At the rev-vdW-DF2//r2SCAN+rVV10 level, the reaction O-MoCl2(OH)2* + H2O → O-MoCl(OH)3* + HCl (co-reactant's ligand exchange; following O-H* + MoCl5 → O-MoCl4* + HCl and then O-MoCl4* + H2O → O-MoCl3(OH)* + HCl and then O-MoCl3(OH)* + H2O → O-MoCl2(OH)2* + HCl; the grafted Mo is bonded to one O of the surface) on OH-terminated α-cristobalite SiO2(101), 4.9 single SiOH/nm² (in-plane supercell area 1.63 nm²) (remark: not checked against measurements; other bonds change too) shows a reaction energy from separated reactants to separated products of 0.19 eV, a reaction energy ΔE, separated reactants → adsorbed products (before desorption) of -0.20 eV and a ΔE_des of the gaseous product of 0.40 eV.
At the rev-vdW-DF2 level, the reaction Ir(MeCp)(cod)* → Ir(cyclo[CCH2CH2CHCHCH2CH2CH])(MeCp)* + H* on Ir(211) (cod: 1,5-cyclooctadiene) (remark: this method puts whole depositions too far uphill) shows a reaction energy with each species adsorbed separately of -1.44 eV.
According to r2SCAN+rVV10//rev-vdW-DF2, the elementary step CH3CC* → CH2CC* + H* at the Al/Ni-terminated (110) surface of NiAl (remark: not checked against measurements) has a reaction energy with each species adsorbed separately of 0.42 eV.
At the r2SCAN+rVV10//rev-vdW-DF2 level, the reaction MoI* + H* → Mo* + HI* on Mo(321) (remark: this method puts whole depositions too far uphill) shows a reaction energy with each species adsorbed separately of 2.85 eV.